Calculated properties

Crystal, System, Theory, Remark, "Infrared intensity (per cell, field normal to the surface) [km/mol]"
amorphous SiO2 with 4.1 OH per nm², "band of the symmetric C-H stretch of CH3 bonded to C (3 modes per cell) at the reacting site before the step O-H* + O-Hf(NEtMe)3* → (O)2Hf(NEtMe)2* + HNEtMe (earlier: Hf(NEtMe)4 binds at O-H and loses NEtMe as HNEtMe), 1.5 nm² cell", r2SCAN+rVV10, "not checked against measurements; one small patch, and a learned potential made the glass", 20
"dimerized Si(100) slab (2×1 reconstruction, one terminal H per dimer atom)", "band of the umbrella of CH3 bonded to C (one mode per cell) at the reacting site after the step Si-H* + Si(nPr)Cl3 → Si-Si(nPr)Cl2* + HCl, 1.2 nm² surface cell", r2SCAN+rVV10, "not checked against measurements; this method's intensities are noisy on Si and Ge, and weak ones by twofold or more; the product may have lower forms", 3.9